crystal	space group	case	functional	remark	result
substitutional B on the Si sublattice at the Σ9 (221)[1-10] symmetric tilt boundary in fluorite CoSi2	-	number of solute atoms per unit GB area = 0.79 nm⁻²	RPBE	not checked against measurements	segregation energy at the most favourable site relative to the corresponding bulk CoSi2 site, negative if bound -1.03 eV
monoclinic ZrO2	P21/c, monoclinic	complex of Nb at the Zr position and interstitial F, charge +1, spin 1/2, about C1 symmetry, nucleus: Nb with 7 O at 1.91 to 2.33 Å, part of the defect, 3.91 Å from the atom with the most spin	PBEsol on HSE06 geometries	not checked against measurements; a lower, rearranged state exists	⁹³Nb quadrupolar coupling constant (C_Q) -78.0 MHz
(10-10) surface of AlN with one NH2 bonded to each surface Al and one H bonded to each surface N	-	recoil ejection of H from the surface, individual trajectory of hydrogen recoiling perpendicularly outward from the very top of the slab, initial kinetic energy 5.518 eV, 1 H–N bond to the surface, 0 K, 0.93 nm² cell	r2SCAN molecular dynamics	-	local magnetic moment in the atomic spheres of the H at 1.77 fs 0.00 μ_B; local magnetic moment in the atomic spheres of the H at 4.25 fs 0.21 μ_B; local magnetic moment in the atomic spheres of the H at 9.01 fs 0.34 μ_B; local magnetic moment in the atomic spheres of the H at 15.47 fs 0.37 μ_B; local magnetic moment in the atomic spheres of the H at 22.55 fs 0.38 μ_B
substitutional yttrium on an copper site in a-Cu50Ta50	-	site average	PBEsol on r2SCAN geometries	not checked against measurements; a learned potential made the glass; some hops differ from the host atom's; only 2 sites gave a value; sites were chosen for an easy hop of the host's atom	solute–vacancy binding energy for an adjacent Cu vacancy (positive = attraction) 0.89 eV
non-crystalline HfO2 with 6.7 F atoms per square nanometre	-	ligand transfer F* + HI → I* + HF, which hands I to a top Hf atom (originally bonded to 5 F and 1 O), cell area 1.19 nm²	ωB97M-V//r2SCAN+rVV10	r2SCAN+rVV10 missed its lab check on barriers; a more strongly bound state lies off this path; one patch of a glass that a learned potential made; the barrier may be largely the molecule's release from another site; the products lie above the transition state; the saddle covers only part of the step; the surface is metastable, as it has a lower form	overall activation barrier including product desorption (maximum energy increase from any state to a subsequent one) 0.85 eV
rhombohedral Bi2Te3	R-3m	Gd on Bi's site	r2SCAN+rVV10	-	shortest Gd–Te bond length, q = 0 3.12 Å; off-center displacement of Gd (charge state 0) 0.14 Å
InGaZnO4 in the amorphous state	-	one Kr atom	r2SCAN+rVV10	not checked against measurements; a learned potential made the glass; in some cells a lower path may be missing, or the gas only turns or shifts at the saddle, or one of the path's saddles is unconfirmed, so the barrier may be too low	median percolation barrier for permeation through 5 glass cells, each measured from the free gas 4.72 eV; ZPVE-corrected permeation energy barrier (top of the easiest percolation path through the glass, free gas taken as zero, median over 5 cells) 4.74 eV
amorphous In-Zn oxide (In:Zn = 1:3)	-	Zn atom (neighbours O at 1.95, 1.99, 2.03 and 2.05 Å; nearest metal Zn at 2.94 Å; 2.12 Å from the defect) at an O vacancy (charge +2; the missing O was bonded to 1 In and 4 Zn; nearest metals Zn at 2.0 Å, Zn at 2.1 Å, Zn at 2.3 Å, In at 2.4 Å and Zn at 3.0 Å)	LAK ΔSCF on r2SCAN geometries	not checked against measurements; a learned potential made the glass; includes a lasting rearrangement of the glass; without the cell's charged background, about 0.2 eV higher per unit of positive charge	core-electron binding energy shift ΔCEBE of Zn 2p from the Zn mean in the defect-free film 0.40 eV